Simulation summary

According to r2SCAN meta-GGA, Rb$_{2}$PaF$_{7}$ [C2/c] has a stiffness matrix element C$_{46}$ of -0.2 GPa. According to r2SCAN+rVV10, Cs$_{2}$LiGaAs$_{2}$ [Ibam] has a mean atoms-in-molecules (AIM) charge on Cs of 0.68 e, a mean atoms-in-molecules (AIM) charge on Li of 0.87 e, a mean atoms-in-molecules (AIM) charge on Ga of 0.62 e and a mean atoms-in-molecules (AIM) charge on As of -1.43 e.